Within DD-RSH-CAM, β-Ga2Se3 (+4.5% biaxial strain in the (010) plane) is found to have a theoretical E_g of 2.2 eV. Experiment gives unstrained Ga2Se3 (β, Cc) a band gap of 1.96 eV (300 K, indirect, electroabsorption). Rh2Ga2Ge (space group P-3m1) was studied in LDA, where its theoretical E_g equals 0.0 eV.